Simulation summary

crystal & system & method & remark & result \\
\hline
a-SiO$_{2}$ with 4.1 OH/nm² & etch step (*O)SiF3 + HF(g) → *OH + SiF4(g) (HF breaking the last Si-O back bond, with a neighbouring group of the surface as the proton's relay; once the site has reacted with 2 HF), one Si at the site coordinated before the step to F at 1.56, 1.57 and 1.57 Å and O at 1.60 Å, 1.45 nm² simulation cell & RPBE//r²SCAN+rVV10 & not checked against measurements; one patch of a glass that a learned potential made; one site of one small amorphous model; the surface is metastable, as it has a lower form & adsorption energy of the reactant in the initial state, negative when bound -0.23 eV; ΔE$_{r}$ from isolated reactants to desorbed products -0.48 eV; reaction energy before product desorption, relative to the separated reactants -0.23 eV; energy of the desorbed gaseous product relative to its adsorbed state -0.25 eV \\
β-ZrF$_{4}$ ($\bar{1}$11) surface & ligand transfer F* + Hacac → acac* + HF, which hands acac to a top Zr atom (originally bonded to 6 F), 1.80 nm² slab cell & HSE06-D3(BJ)//r²SCAN+rVV10 & not checked against measurements & adsorption energy of the reactant in the initial state, negative when bound -1.46 eV; ΔE$_{r}$ from isolated reactants to desorbed products -0.42 eV; reaction energy before product desorption, relative to the separated reactants -0.48 eV; energy of the desorbed gaseous product relative to its adsorbed state 0.06 eV \\
bare WC(0001), ending in W & etch step CH3F(g) → CH2 (on 3 W) + F (on 1 W) + H (on 3 W) (CH3F breaking its C-F bond), 0.88 nm² slab cell & r²SCAN+rVV10 & not checked against measurements & adsorption energy of the reactant in the initial state, negative when bound -0.46 eV; energy of the product relative to the separated reactants -2.90 eV \\
fluorine-passivated β-Ga$_{2}$O$_{3}$(010) with 11.6 fluorine atoms per nm² & ligand transfer F* + SnCl4 → Cl* + SnFCl3, which hands Cl to a top Ga atom (originally bonded to 3 F and 2 O), 1.37 nm² slab cell & ωB97M-V//r²SCAN+rVV10 & not checked against measurements; the surface is metastable, as it has a lower form & adsorption energy of the reactant in the initial state, negative when bound -1.34 eV; ΔE$_{r}$ from isolated reactants to desorbed products -0.03 eV; reaction energy before product desorption, relative to the separated reactants -1.50 eV; energy of the desorbed gaseous product relative to its adsorbed state 1.47 eV \\
clean Si$_{0.5}$Ge$_{0.5}$(001)-(2×1) strained to Si (−2.0%) & reaction BH3(g) → BH2* + H* (dissociative adsorption; BH2 goes to the Si atom and H to the Ge atom) at the two atoms of one dimer (bare Si and bare Ge), in-plane supercell area 2.36 nm² & rev-vdW-DF2//r²SCAN+rVV10 & not checked against measurements; one random arrangement of the alloy & ΔE$_{ads}$ before reaction (negative if bound) -1.55 eV; E(product) − E(separated reactants) -1.51 eV \\
bixbyite-structure In$_{2}$O$_{3}$(111) surface hydroxylated with 3.4 bridge-bonded OH per nm² & reaction O-H* + ZnMe2 → O-ZnMe* + CH4 (first ligand exchange), in-plane supercell area 1.78 nm² & r²SCAN+rVV10 & not checked against measurements & ΔE$_{ads}$ before reaction (negative if bound) -1.06 eV; reaction energy after desorption of the gaseous product, relative to the separated reactants -0.79 eV; reaction energy for the lowest-energy site found, between separated reactants and separated products -1.44 eV; reaction energy ΔE, separated reactants → adsorbed products (before desorption) -1.08 eV; energy needed to release the adsorbed product into the gas phase 0.28 eV \\
adsorbate-free Si(001)-(2×1) strained biaxially by +3.0% in the surface plane & reaction PH3(g) → PH2* + H* (dissociative adsorption) at the two atoms of one dimer (bare Si and bare Si), in-plane supercell area 2.51 nm² & rev-vdW-DF2//r²SCAN+rVV10 & not checked against measurements & ΔE$_{ads}$ before reaction (negative if bound) -1.13 eV; E(product) − E(separated reactants) -2.21 eV \\
uncovered GaN (10$\bar{1}$0) crystal face & etch step COF2(g) → COF (on 1 Ga and 1 N) + F (on 1 Ga) (COF2 breaking its C-F bond), A$_{cell}$ = 0.99 nm² & rev-vdW-DF2//r²SCAN+rVV10 & not checked against measurements; the path starts from an adduct & energy of adsorption before reaction (negative = favourable) -1.95 eV \\
H-covered Ge(001)-2×1 & reaction BCl3(g) + H* → BCl2* + HCl(g) (exchange with a surface group; the two bonds swap partners) at a surface Ge atom, 2.56 nm² cell & HSE06-D3(BJ)//r²SCAN+rVV10 & not checked against measurements & ΔE$_{ads}$ before reaction (negative if bound) -0.43 eV; reaction energy after desorption of the gaseous product, relative to the separated reactants 0.37 eV; reaction energy ΔE, separated reactants → adsorbed products (before desorption) 0.14 eV; energy needed to release the adsorbed product into the gas phase 0.22 eV \\
clean m-ZrO$_{2}$($\bar{1}$11) & etch step *Zr + *OH + HBr(g) → *Zr-Br + H2O(g) (HBr turning OH into H2O; once the site has reacted with 1 HBr), 1.33 nm² slab cell & HSE06-D3(BJ)//r²SCAN+rVV10 & not checked against measurements & adsorption energy of the reactant in the initial state, negative when bound -0.49 eV; ΔE$_{r}$ from isolated reactants to desorbed products -0.55 eV; reaction energy before product desorption, relative to the separated reactants -0.98 eV; energy of the desorbed gaseous product relative to its adsorbed state 0.43 eV \\
4H-SiC(0001), with one OH on each top Si atom & reaction O-H* + Hf(NMe2)4 → O-Hf(NMe2)3* + HNMe2 (first ligand exchange), 0.98 nm² cell & r²SCAN+rVV10 & not checked against measurements; on the hexagonally stacked one of this polytype's two terraces & ΔE$_{ads}$ before reaction (negative if bound) -0.90 eV; reaction energy for the lowest-energy site found, between separated reactants and separated products -2.05 eV \\
hydroxylated ($\bar{1}$11) surface of monoclinic HfO$_{2}$, bearing 2.3 terminal and 2.3 bridging OH groups per square nanometre & reaction O-H* + WF6 → O-WF5* + HF (first ligand exchange), in-plane supercell area 1.31 nm² & r²SCAN+rVV10 & not checked against measurements; other bonds change too & ΔE$_{ads}$ before reaction (negative if bound) -2.84 eV; reaction energy after desorption of the gaseous product, relative to the separated reactants -2.16 eV; reaction energy ΔE, separated reactants → adsorbed products (before desorption) -2.18 eV \\
otherwise clean (10$\bar{1}$0)-oriented GaN surface & reaction NH3(g) + CH3* → NH2* + CH4(g) (exchange with a surface group; the molecule's H atom bonds to the surface group's C atom, and the rest of the molecule stays on the surface) at a surface Al atom next to N, neighbouring N atom carrying H, lateral cell area 1.32 nm² & HSE06-D3(BJ)//r²SCAN+rVV10 & not checked against measurements & ΔE$_{ads}$ before reaction (negative if bound) -1.71 eV; reaction energy after desorption of the gaseous product, relative to the separated reactants -0.78 eV; reaction energy ΔE, separated reactants → adsorbed products (before desorption) -1.07 eV; energy needed to release the adsorbed product into the gas phase 0.29 eV \\
amorphous HfF$_{4}$ & ligand transfer F* + Hacac → acac* + HF, which hands acac to a top Hf atom (originally bonded to 6 F), 1.39 nm² slab cell & RPBE//r²SCAN+rVV10 & not checked against measurements; one site of one small amorphous model & adsorption energy of the reactant in the initial state, negative when bound -0.48 eV; ΔE$_{r}$ from isolated reactants to desorbed products 0.00 eV; reaction energy before product desorption, relative to the separated reactants 0.38 eV; energy of the desorbed gaseous product relative to its adsorbed state -0.38 eV; overall reaction energy for the lowest-energy surface structure found, separated reactants to separated products -0.19 eV \\
LaF$_{3}$(0001) surface & ligand transfer F* + SiHCl(CH3)2 → Cl* + SiHF(CH3)2, which hands Cl to a top La atom (originally bonded to 9 F), 1.33 nm² slab cell & ωB97M-V//r²SCAN+rVV10 & not checked against measurements & adsorption energy of the reactant in the initial state, negative when bound -0.65 eV; ΔE$_{r}$ from isolated reactants to desorbed products -0.52 eV; reaction energy before product desorption, relative to the separated reactants -0.28 eV \\
hydroxylated (0001) surface of wurtzite-type ZnO, bearing 5.6 bridging OH groups per square nanometre & reaction O-H* + InMe3 → O-InMe2* + CH4 (first ligand exchange), in-plane supercell area 1.08 nm² & HSE06-D3(BJ)//r²SCAN+rVV10 & not checked against measurements; the polar slab has an unscreened field & ΔE$_{ads}$ before reaction (negative if bound) -1.46 eV; reaction energy after desorption of the gaseous product, relative to the separated reactants -1.97 eV; reaction energy for the lowest-energy site found, between separated reactants and separated products -2.05 eV; reaction energy ΔE, separated reactants → adsorbed products (before desorption) -2.24 eV; energy needed to release the adsorbed product into the gas phase 0.27 eV \\